Simulation summary

DFT (PBE) run on trigonal Ni2 Si3 [P3̄m1, #164] finished: mean density of states in a window of roughly ±0.2 eV centred on EF = 0.450 states/eV per atom
DFT-LDA run on monoclinic Cl7 I1 Pb4 [Pm, #6] finished: crystallographic density Dx = 6.568 g/cm³, mean nearest-neighbour distance = 2.875 angstrom, cell length a = 7.561 angstrom, b = 4.447 angstrom, β (conventional cell) = 90.00 degrees